DFT results

Crystal; System; Functional; Remark; Result
otherwise clean germanium (001)-(2×1) surface; "reaction PH* → P* + H* (decomposition of an adsorbed fragment; the group's H moves to a surface Ge atom that is bonded to its site) bridging neighbouring atoms of two dimers in one row (Ge and Ge), 2.56 nm² slab cell"; RPBE//r²SCAN+rVV10; "not checked against measurements; other bonds change too; the surface rearranged as it relaxed"; reaction energy 0.22 eV
β-Si₃N₄(0001) surface with 6.0 NH₂/nm² and 6.0 NH/nm²; "reaction N-H* + N-Zr(NMe2)3* → (N)2Zr(NMe2)2* + HNMe2 (later ligand exchange; following N-H* + Zr(NMe2)4 → N-Zr(NMe2)3* + HNMe2; the grafted Zr is bonded to one NH and one NH2 of the surface), periodic cell with a 1.50 nm² cross section"; RPBE//r²SCAN+rVV10; "not checked against measurements; may be largely strain"; "reaction energy (to the separated products) -0.18 eV; reaction energy (to the adsorbed products, before desorption) 0.09 eV; desorption energy of the gaseous product -0.27 eV"